Simulation summary

Q: What does DFT-r2SCAN give for FePdSb (space group P4/nmm) (spins parallel)?
A: The computed band gap is 0.00 eV.

Q: What does DFT-PBEsol give for trigonal Hf2NbCr3N6 (space group P3m1)?
A: The density of states within about 0.4 eV of the Fermi level is 0.402 states/eV per atom, the spin polarisation near the Fermi level is 14.17 % and the largest spin moment on one atom is 2.424 μB.

Q: What does DFT-r2SCAN give for monoclinic Al3CoTi4 (space group Cm) (+1% biaxial (001) strain at constant perpendicular cell length)?
A: The mean distance to the nearest neighbour is 2.626 Å, the shortest distance from Al to its first shell of neighbours is 2.564 Å and the longest distance from Al to its first shell of neighbours is 3.251 Å.

Task: estimate the SevenNet-0 (machine-learned potential) result for tetragonal AgSrAsS4 (space group I-4) (remark: without LO-TO splitting).
Answer: top optical phonon 377 cm-1

Task: estimate the GFN1-xTB (tight binding) result for rhombohedral Ga7P4As3 (space group R3m) (remark: without LO-TO splitting).
Answer: top optical phonon 338 cm-1

Task: estimate the PBEsol+DMFT result for orthorhombic Rh5Fe2Si (space group Pbam).
Answer: largest lasting moment of a d shell in the paramagnet 2.826 μB and largest instantaneous moment of a d shell 3.004 μB

Task: estimate the r2SCAN-L result for HfPd3Te2Se6 (space group P1).
Answer: density of states within about 0.4 eV of the Fermi level 0.348 states/eV per atom

Q: What does DFT-PBEsol give for monoclinic Ni6Pt4Co3Fe (space group Pm)?
A: The net moment is 0.94 μB/atom.